Simulation summary

## AlAs₆In₅ (P31m, #157), (101̄0) face, 19.1 Å film
r2SCAN meta-GGA results
EA: 4.16 eV

## CaLiSb (Pnma, #62), (001) face, 4.1 Å film
DFT (PBEsol) results
EA: 2.06 eV

## AlO₆Ta₂ (P4₂/mnm, #136), (100) face, 9.3 Å film
r²SCAN+rVV10 results
EA: 4.02 eV

## MoN₃Y (Ama2, #40), (100) face, 7.4 Å film
TASK results
EA: 1.87 eV

## ordered Sn₀.₅Si₁.₅GeC (P3m1, #156), (112̄0) face, 3.6 Å film
DFT (PBEsol) results
EA: 4.06 eV

## Ba₂FO₃Y (P4/nmm, #129), (100) face, 8.7 Å film
r2SCAN meta-GGA results
EA: 0.72 eV

## BeTe₃Zn₂, (100)-oriented film, about 8 Å thick ({110} on the underlying cubic axes), with O for the outermost Te
PBEsol+D3 results
EA: 5.08 eV

## ordered Mg₀.₂Cd₀.₄Zn₀.₄S (Imm2, #44), (100) face, 7.9 Å film
DFT-LDA results
EA: 4.07 eV

## Cu₂NiO₃ (Pmmn, #59), (100) face, 5.9 Å film
HSE06 hybrid DFT results
remark: not the ground state; doubtful
EA: 4.39 eV

## F₃Li₂Rb (Immm, #71), (100) face, 5.8 Å film
r²SCAN+SOC results
EA: 0.57 eV

## Al₃LaO₆ (C2/c, #15), (001) face, 8.2 Å film
DFT (PBEsol) results
EA: 2.90 eV

## Hf3Zr2S4Se6 (Cm), sheet, 1 layer
r²SCAN+D3(BJ)+SOC results
EA: 5.09 eV